DFT results

Formula, Symmetry, Functional, Total magnetization from a noncollinear calculation [μB per formula unit]
Ni₂SiO₄ (nickel orthosilicate), "Fd3̄m, No. 227", "r2SCAN+U, by a search for non-collinear orders", 0.00